Formula  System  Method  Remark  Mean bond length of OH bound to 2 cations (at the polarization's positive face) [Å]  Mean Bader charge of OH bound to 2 cations (at the polarization's positive face) [e]  Mean bond length of OH bound to 3 cations (at the polarization's positive face) [Å]  Mean Bader charge of OH bound to 3 cations (at the polarization's positive face) [e]  Mean bond length of H2O bound to 1 cation (at the polarization's positive face) [Å]  Mean Bader charge of H2O bound to 1 cation (at the polarization's positive face) [e]
isolated slab with 6 metal-atom layers built from bulk ferroelectric Pca21 HfO2 in the (101) orientation  polarization along c, per 36 Å² cell: 3 H2O on each side, 1 H⁺ removed from the positive side and added to the negative side  r2SCAN+rVV10  not checked against measurements  2.27  -0.70  2.28  -0.69  2.25  0.00